non-crystalline SiO₂ with 4.1 surface OH groups per square nanometer, B2H6 adsorbed, A = 1.45 nm² per cell / r2SCAN+rVV10 (remark: not checked against measurements; one patch of a glass that a learned potential made; the slab has a lower form) / molecular adsorption energy (negative if bound): -0.38 eV
bare TiN(100), (2,4-dimethylpentadienyl)(ethylcyclopentadienyl)ruthenium adsorbed on a full inhibitor layer of butylphosphonic acid (bound by BuPO3H2 → PC4H10O3* + ½ H2; 5.6 per nm²), 1.78 nm² cell / rev-vdW-DF2//r2SCAN+rVV10 (remark: not checked against measurements; its electronic state is in doubt) / molecular adsorption energy (negative if bound): -0.41 eV
bare W(110), tetrakis(dimethylamido)zirconium adsorbed on a full inhibitor layer of acetylacetone (enol) (bound by Hacac → C5H7O2* + ½ H2; 2.7 per nm²), 1.48 nm² cell / r2SCAN+rVV10 (remark: not checked against measurements) / molecular adsorption energy (negative if bound): -0.79 eV
monoclinic HfO₂(-111) chlorinated to 2.3 Cl/nm² at terminal sites and 6.9 Cl/nm² at bridging sites, (dimethylamino)trimethylsilane adsorbed, A = 1.31 nm² per cell / optB88-vdW//r2SCAN+rVV10 (remark: not checked against measurements; includes the strain of a crowded layer) / molecular adsorption energy (negative if bound): -0.66 eV
Ru(0001), with a quarter layer of O in hcp hollows (2×2), RuO4 adsorbed, 1.01 nm² cell / r2SCAN+rVV10 (remark: not checked against measurements; a lower, reacted state exists) / molecular adsorption energy (negative if bound): -3.78 eV
non-crystalline Al₂O₃ with 7.2 surface OH groups per square nanometer, Mo(CO)6 adsorbed on a full inhibitor layer of acetic acid (bound by AcOH + OH* → C2H3O2* + H2O; 5.4 per nm²), A = 1.11 nm² per cell / ωB97M-V//r2SCAN+rVV10 (remark: not checked against measurements; one patch of a glass that a learned potential made; the reference layer relaxed to a lower form; the slab has a lower form) / molecular adsorption energy (negative if bound): -0.63 eV
amorphous Si₃N₄ with 4.3 NH₂ and 4.3 NH per 100 Å² of surface, MoO2Cl2 adsorbed on a full inhibitor layer of dichlorodimethylsilane (bound by SiMe2Cl2 + H* → SiC2H6Cl* + HCl; 2.6 per nm²), less one molecule per cell,, A = 1.16 nm² per cell / HSE06-D3(BJ)//r2SCAN+rVV10 (remark: not checked against measurements; one patch of a glass that a learned potential made; the slab has a lower form) / molecular adsorption energy (negative if bound): -1.48 eV